{"compound": "W₅Mo₃ (101̄0)", "space_group": "R32", "system": "film thickness 10.2 Å", "method": "HSE06", "electron work function [eV]": 4.4}
{"compound": "Ca₂In₂Bi₃", "system": "thin (001)-oriented layer, ~10 Å slab cut parallel to {0001} of the hexagonal parent structure, with Tl occupying the outermost In sites", "method": "HSE06", "electron work function [eV]": 3.9}
{"compound": "L12 TaIr3", "space_group": "Pm-3m", "system": "(311) surface, 3.5 Å film", "method": "LDA", "electron work function [eV]": 4.4}
{"compound": "V₄Mo", "system": "thin (0001)-oriented layer, around 9 Å thick, {111} surface in the parent cubic setting, substitutional Nb on the outermost V sites", "method": "PBEsol", "electron work function [eV]": 3.3}